First-principles data

methylated amorphous SiO2 as a model for SiOCH, with 2.8 Si–CH3 nm⁻² and 1.4 OH nm⁻², H2 adsorbed on a full inhibitor layer of butyltrihydroxysilane (bound by Si(nBu)(OH)3 → SiC4H11O3* + H*; 2.8 per nm²), 10 Pa gas pressure, 1.45 nm² cell
functional: transition-state theory on ωB97M-V//r2SCAN+rVV10
remark: r2SCAN+rVV10 missed its lab check on layers' densities and losses; one patch of a glass that a learned potential made; the slab may have a lower form
log10 of the equilibrium fractional coverage by the intact molecule, ignoring reactions (250 °C): -7.0

Si0.5Ge0.5(100) whose mixed Si-Ge dimers bear OH on Si and H on Ge, on alternating sides of the row, bis(ethylcyclopentadienyl)ruthenium adsorbed, 10 Pa gas pressure, 1.22 nm² cell
functional: transition-state theory on optB88-vdW//r2SCAN+rVV10
remark: not checked against measurements; one random arrangement of the alloy
log10 of the equilibrium fractional coverage by the intact molecule, ignoring reactions (250 °C): -3.4

clean cobalt (0001) surface, (1-ethyl-1,4-cyclohexadiene)(ethylbenzene)ruthenium adsorbed, 10 Pa gas pressure, 1.47 nm² cell
functional: transition-state theory on r2SCAN+rVV10
remark: the adsorbed molecule has a nearly broken bond
log10 of the equilibrium fractional coverage by the intact molecule, ignoring reactions (250 °C): 0.0

bare TiN(100), tricarbonyl(1,3-cyclohexadiene)ruthenium adsorbed on a full inhibitor layer of 3-hexyne (bound by hexyne → C6H9* + ½ H2; 2.8 per nm²), 1.78 nm² cell, gas at 10 Pa
functional: transition-state theory on optB88-vdW//r2SCAN+rVV10
remark: not checked against measurements; with estimated vibrations
log10 of the equilibrium fractional coverage by the intact molecule, ignoring reactions (250 °C): -8.9

amorphous HfO2 with 6.7 OH/nm², reaction O-H* + HfCp(NMe2)3 → O-Hf(C5H5)(NMe2)2* + HNMe2 (HfCp(NMe2)3 = (cyclopentadienyl)tris(dimethylamido)hafnium) at a full inhibitor layer of trimethoxy(phenyl)silane (bound by SiPh(OMe)3 + H* → SiC8H11O2* + CH4O; 2.5 per nm²), 10 Pa gas pressure, 1.19 nm² cell
functional: transition-state theory on optB88-vdW//r2SCAN+rVV10
remark: not checked against measurements; a structure isn't fully relaxed; from a constrained structure, not a true saddle; one patch of a glass that a learned potential made; the final products' energy is unknown; with estimated vibrations
log10 of the net rate per site in s⁻¹, ignoring competing reactions (150 °C): -68.5
log10 of the net rate per site in s⁻¹, ignoring competing reactions (250 °C): -56.8
log10 of the net rate per site in s⁻¹, ignoring competing reactions (350 °C): -48.8

clean ruthenium (0001) surface, tris(acetylacetonato)ruthenium adsorbed on a full inhibitor layer of bis(dimethylamino)dimethylsilane (bound by SiMe2(NMe2)2 → SiC6H17N2* + ½ H2; 1.9 per nm²), less one molecule per cell,, 10 Pa gas pressure, 1.57 nm² cell
functional: transition-state theory on rev-vdW-DF2//r2SCAN+rVV10
remark: not checked against measurements; it binds more strongly between the inhibitors; rates may be too high at low temperature; with estimated vibrations
log10 of the equilibrium fractional coverage by the intact molecule, ignoring reactions (250 °C): -5.2

clean tungsten (110) surface, reaction [C4H9S]* + WF6 → F* + [C4H9S]WF5* at a full inhibitor layer of butanethiol (bound by BuSH → C4H9S* + ½ H2; 6.1 per nm²), less one molecule per cell,, 10 Pa gas pressure, 1.48 nm² cell
functional: transition-state theory on r2SCAN+rVV10
remark: not checked against measurements; from a constrained structure, not a true saddle; the reference layer relaxed to a lower form; with estimated vibrations
log10 of the prefactor of the reaction from the adsorbed state in s⁻¹ (400 °C): 13.3
log10 of the rate constant of the reaction from the adsorbed state in s⁻¹ (400 °C): 9.1

clean copper (111) surface, reaction [C12H28NSi]* + HfCl4 → Cl* + [C12H28NSi]HfCl3* at a full inhibitor layer of (dimethylamino)dimethyl(octyl)silane (bound by SiMe2(nOct)(NMe2) → SiC12H28N* + ½ H2; 1.3 per nm²), 10 Pa gas pressure, 1.48 nm² cell
functional: transition-state theory on r2SCAN+rVV10
remark: not checked against measurements; with estimated vibrations
log10 of the prefactor of the reaction from the adsorbed state in s⁻¹ (250 °C): 12.7
log10 of the rate constant of the reaction from the adsorbed state in s⁻¹ (250 °C): 2.0

distorted cubic TaN(100), bare, reaction Hf(OiPr)4 → C12H27HfO4* + H* (by C-H scission, with the H going to the surface's N; Hf(OiPr)4 = tetraisopropoxohafnium), simulation cell cross-section 1.54 nm²
functional: RPBE//r2SCAN+rVV10
remark: not checked against measurements; a structure isn't fully relaxed; its electronic state is in doubt; the ideal slab's distortion is peculiar to this cell
reaction energy (from the separated reactants to the adsorbed products): 0.49 eV

native oxide of tungsten, modeled as amorphous WO3 with 4.1 OH per nm², MoO2Cl2 adsorbed on a full inhibitor layer of trimethoxy(propyl)silane (bound by Si(nPr)(OMe)3 + H* → SiC5H13O2* + CH4O; 2.0 per nm²), simulation cell cross-section 1.46 nm²
functional: r2SCAN+rVV10
remark: one patch of a glass that a learned potential made
shortest distance from the molecule's Mo to an inhibitor's O: 2.29 Å
height of the precursor's Mo above the undisturbed layer's top heavy atom: -0.5 Å
net Bader charge of the adsorbed molecule: -0.10 e

clean molybdenum (110) surface, tris(tert-butoxy)(hydroxy)silane adsorbed on a full inhibitor layer of (dimethylamino)trimethylsilane (bound by SiMe3(NMe2) → SiC5H14N* + ½ H2; 2.0 per nm²), simulation cell cross-section 1.54 nm²
functional: optB88-vdW//r2SCAN+rVV10
remark: not checked against measurements
molecular adsorption energy (negative if bound): -0.99 eV

amorphous Si3N4 with surface densities of 4.3 NH2 and 4.3 NH per nm², reaction [C6H5O]* + Ru(tmm)(CO)3 → [C6H5O]Ru(tmm)(CO)2* + CO (Ru(tmm)(CO)3 = tricarbonyl(trimethylenemethane)ruthenium) at a full inhibitor layer of phenol (bound by phenol → C6H5O* + H*; 1.7 per nm²), simulation cell cross-section 1.16 nm²
functional: ωB97M-V//r2SCAN+rVV10
remark: not checked against measurements; a product has no bond to the surface, and might desorb; its edge-sharing tetrahedra may be unusually reactive; one patch of a glass that a learned potential made; the slab has a lower form
reaction energy (from the separated reactants to the adsorbed products): 0.62 eV
reaction energy (from the separated reactants to the separated products): 0.82 eV

hexagonal La2O3(0001) surface with a hydroxyl density of 10.0 OH/nm², reaction O-H* + HfCl4 → O-HfCl3* + HCl at a full inhibitor layer of butanethiol (bound by BuSH + OH* → C4H9S* + H2O; 5.8 per nm²), 10 Pa gas pressure, 1.20 nm² cell
functional: transition-state theory on rev-vdW-DF2//r2SCAN+rVV10
remark: not checked against measurements; a higher saddle may lie on the way; from a constrained structure, not a true saddle; other bonds change too; the slab has a lower form; the surface has many forms, and lower ones may exist; with estimated vibrations
Arrhenius activation energy of the reaction from the adsorbed state (250 °C): 2.25 eV
log10 of the rate constant of the reaction from the adsorbed state in s⁻¹ (250 °C): -9.5
log10 of the reaction probability per collision (250 °C): -24.1

Si(110) covered by a monolayer of hydrogen (one atom bound to each uppermost Si), reaction Si-H* + Hf(NEtMe)4 → Si-Hf(NEtMe)3* + HNEtMe (Hf(NEtMe)4 = tetrakis(ethylmethylamido)hafnium), simulation cell cross-section 1.25 nm²
functional: r2SCAN+rVV10
remark: not checked against measurements; crowded by its periodic images
reaction energy (from the separated reactants to the separated products): -0.05 eV

clean (100)-oriented TiC surface, reaction [C4H9S]* + Ru(EtCp)2 → EtCp* + [C4H9S]Ru(EtCp) (Ru(EtCp)2 = bis(ethylcyclopentadienyl)ruthenium) at a full inhibitor layer of butanethiol (bound by BuSH → C4H9S* + H*; 2.5 per nm²), 10 Pa gas pressure, 1.21 nm² cell
functional: transition-state theory on rev-vdW-DF2//r2SCAN+rVV10
remark: not checked against measurements; from a constrained structure, not a true saddle; the separated products may be too high; with estimated vibrations
log10 of the net rate per site in s⁻¹, ignoring competing reactions (150 °C): -30.7
log10 of the net rate per site in s⁻¹, ignoring competing reactions (250 °C): -25.1
log10 of the net rate per site in s⁻¹, ignoring competing reactions (350 °C): -21.2

bare W-terminated WC(0001), reaction HfCl4 → HfCl3* + Cl* at a full inhibitor layer of (dimethylamino)trimethylsilane (bound by SiMe3(NMe2) → SiC4H12N* + CH3*; 1.1 per nm²), 10 Pa gas pressure, 0.88 nm² cell
functional: transition-state theory on r2SCAN+rVV10
remark: not checked against measurements; the product can fall back, so it assumes a further step that takes 1 s; with estimated vibrations
log10 of the net rate per site in s⁻¹, ignoring competing reactions (150 °C): -0.4
log10 of the net rate per site in s⁻¹, ignoring competing reactions (250 °C): -0.4
log10 of the net rate per site in s⁻¹, ignoring competing reactions (350 °C): -0.4